{"compound": "H/Si(110) surface, H-covered everywhere but the reaction site", "system": "reaction GeCl2(g) → GeCl2* (addition to dangling bonds; the Ge atom bridges the two sites) at two bonded surface atoms (bare Si and bare Si), 1.25 nm² surface cell", "method": "transition-state theory on rev-vdW-DF2//r2SCAN+rVV10", "remark": "r2SCAN+rVV10 missed its lab check on barriers; a barrierless path may exist; a lower path may exist", "log10 of the gas-surface reaction rate in s⁻¹ per free site at a reactant gas pressure of 1 Torr and 800 °C": 4.4, "log10 of the gas-surface reaction rate in s⁻¹ per free site at a reactant gas pressure of 1 Torr and 1000 °C": 4.0, "log10 of the surface reaction rate constant in s⁻¹, starting from the adsorbed state, at 400 °C": 11.4, "log10 of the surface reaction rate constant in s⁻¹, starting from the adsorbed state, at 600 °C": 11.6, "log10 of the surface reaction rate constant in s⁻¹, starting from the adsorbed state, at 800 °C": 11.8, "log10 of the surface reaction rate constant in s⁻¹, starting from the adsorbed state, at 1000 °C": 11.9}
{"compound": "amorphous SiO2 with 4.1 OH per nm²", "system": "etch step (*O)2Si(OH)2 + HCl(g) → (*O)2SiCl(OH) + H2O(g) (HCl replacing OH), at a site where one Si atom starts bonded to O at 1.60, O at 1.63, O at 1.64, O at 1.64 Å, 1.45 nm² cell", "method": "transition-state theory on ωB97M-V//r2SCAN+rVV10 with a CCSD(T) cluster correction", "remark": "r2SCAN+rVV10 missed its lab check on barriers; one patch of a glass that a learned potential made; one site of one small amorphous model; the surface is metastable, as it has a lower form", "log10 of the rate of passing over the activation barrier in s⁻¹ per available site, gas reactant at 1 Torr, 25 °C": -10.1, "log10 of the rate of passing over the activation barrier in s⁻¹ per available site, gas reactant at 1 Torr, 250 °C": -4.7, "log10 of the rate of passing over the activation barrier in s⁻¹ per available site, gas reactant at 1 Torr, 600 °C": -1.8, "log10 of the surface reaction rate constant in s⁻¹ at 25 °C, from the adsorbed state": -4.7, "log10 of the surface reaction rate constant in s⁻¹ at 250 °C, from the adsorbed state": 2.4, "log10 of the surface reaction rate constant in s⁻¹ at 600 °C, from the adsorbed state": 6.2}